Calculated properties

Task: estimate the r2SCAN+U result for CrOsO4 (Cmmm).
Answer: formation enthalpy -1.70 eV/atom

Task: estimate the r2SCAN result for ZrOsGe (#189).
Answer: formation enthalpy -0.69 eV/atom

Task: estimate the r2SCAN+U result for Cu2CdB2O6 (#14).
Answer: formation enthalpy -1.77 eV/atom

Task: estimate the r2SCAN+rVV10 result for C10H3Cl6NO (#4).
Answer: formation enthalpy -0.13 eV/atom

Q: What does r2SCAN+rVV10 give for AgPS4 (#2)?
A: The formation enthalpy is -0.11 eV/atom.

Q: What does r2SCAN give for Nb3Co5B2 (#127)?
A: The formation enthalpy is -0.31 eV/atom.

Task: estimate the r2SCAN result for Y2RuIr (#225).
Answer: formation enthalpy -0.61 eV/atom

Q: What does r2SCAN give for TaP3 (#44)?
A: The formation enthalpy is -0.51 eV/atom.

Task: estimate the r2SCAN+rVV10 result for NaScBr3 (#2).
Answer: formation enthalpy -1.74 eV/atom

Q: What does r2SCAN+rVV10 give for CsHgGa2I8 (P-3)?
A: The formation enthalpy is -0.70 eV/atom.

Task: estimate the r2SCAN result for YRuSn (#189).
Answer: formation enthalpy -0.55 eV/atom

Q: What does r2SCAN give for ScMg2In (#38)?
A: The formation enthalpy is -0.25 eV/atom.